Computed values

When Ti substituting for Si at the 30° Si-core basal Shockley partial in silicon carbide in P6₃mc (4H polytype, Burgers vector 1/3⟨1-100⟩, line along ⟨11-20⟩, glide plane (0001), core structure: glide set, with its core atoms paired along the line, one defect per 12.3 Å of line) is calculated with r2SCAN meta-GGA, the distance from Ti to its nearest atom (in the bulk, charge 0) is 2 Å, the Löwdin charge of Ti (in the bulk, charge 0) is 1.18 e and the relaxation volume (in the bulk, charge 0) is 5.3 Å³.